compound; symmetry; system; theory; remark; result
Ta4N5; I4/m, no. 87; Mn(N), most stable of the symmetry-inequivalent sites; DFT-r2SCAN; not checked against measurements; E_sol(Mn) vs. bulk Mn and N2 2.97 eV
extra W atom in methyl-doped organosilicate glass (SiCOH) at one CH3 to three Si; -; q = +1, midgap Fermi level, mean over the most stable site in each supercell; PBEsol on r2SCAN geometries; "not checked against measurements; the glass is a bond-switching model"; "solution energy referenced to bulk W 6.28 eV; E_sol (ref. free W atom) -2.87 eV"
NbN (niobium nitride); P-6m2, no. 187; Pt(N); RPBE on r2SCAN geometries; not checked against measurements; E_sol(Pt) vs. bulk Pt and N2 8.23 eV
Mg interstitial in a-CaMgSi2O6; -; q = +2, midgap Fermi level, mean over the most stable site in each supercell; HSE06 on r2SCAN geometries; "not checked against measurements; a learned potential made the glass"; E_sol (ref. free Mg atom) -4.49 eV